Calculated properties

At the r2SCAN+rVV10 level, K2Sc2Bi2S in I4/mmm, tetragonal shows an interband ε2 (0.5 eV) of 3.7, an interband ε2 (0.75 eV) of 3.8, an interband ε2 (1 eV) of 5.1, an interband ε2 (1.25 eV) of 7.1, an interband ε2 (1.5 eV) of 9.6 and an interband ε2 (2 eV) of 8.5.

According to r2SCAN meta-GGA, YMgZn2Ga2 in P-3m1, trigonal has an interband ε2 (3 eV) of 20 and an interband ε2 (5 eV) of 8.0.

At the r2SCAN meta-GGA level, V4ZnAl in P4/mmm, tetragonal shows an interband ε2 (3 eV) of 20 and an interband ε2 (5 eV) of 7.1.

At the r2SCAN meta-GGA level, ZrZn8 in I4/mmm, tetragonal shows an interband ε2 (0.5 eV) of 54, an interband ε2 (0.75 eV) of 35, an interband ε2 (1 eV) of 37, an interband ε2 (1.25 eV) of 47, an interband ε2 (1.5 eV) of 37 and an interband ε2 (2 eV) of 29.

At the r2SCAN meta-GGA level, SrCaInGa in F-43m, cubic shows an interband ε2 (3 eV) of 6.8 and an interband ε2 (5 eV) of 4.7.

According to r2SCAN meta-GGA, ScFe6Ga6 in Immm, orthorhombic has an interband ε2 (0.5 eV) of 80, an interband ε2 (0.75 eV) of 43, an interband ε2 (1 eV) of 36, an interband ε2 (1.25 eV) of 29, an interband ε2 (1.5 eV) of 26 and an interband ε2 (2 eV) of 21.

According to r2SCAN meta-GGA, Y3Mg3Zn8 in Immm, orthorhombic has an interband ε2 (0.5 eV) of 74, an interband ε2 (0.75 eV) of 51, an interband ε2 (1 eV) of 44, an interband ε2 (1.25 eV) of 39, an interband ε2 (1.5 eV) of 28 and an interband ε2 (2 eV) of 15.

According to r2SCAN meta-GGA, BaSrMgZn in F-43m, cubic has an interband ε2 (3 eV) of 5.6 and an interband ε2 (5 eV) of 2.2.

At the r2SCAN meta-GGA level, MoRuSi in Pnma, orthorhombic shows an interband ε2 (0.5 eV) of 82, an interband ε2 (0.75 eV) of 57, an interband ε2 (1 eV) of 48, an interband ε2 (1.25 eV) of 35, an interband ε2 (1.5 eV) of 35 and an interband ε2 (2 eV) of 38.

According to r2SCAN meta-GGA, LaIrAs2 in Cmcm has an interband ε2 (0.5 eV) of 51, an interband ε2 (0.75 eV) of 28, an interband ε2 (1 eV) of 18, an interband ε2 (1.25 eV) of 17, an interband ε2 (1.5 eV) of 16 and an interband ε2 (2 eV) of 16.

According to r2SCAN meta-GGA, Cu6AgGa6 in Immm, orthorhombic has an interband ε2 (3 eV) of 12 and an interband ε2 (5 eV) of 5.7.

At the r2SCAN+rVV10 level, Ca3Bi2O in Cmcm, orthorhombic shows an interband ε2 (0.5 eV) of 1.8, an interband ε2 (0.75 eV) of 0.61, an interband ε2 (1 eV) of 0.46, an interband ε2 (1.25 eV) of 0.35, an interband ε2 (1.5 eV) of 0.47 and an interband ε2 (2 eV) of 0.65.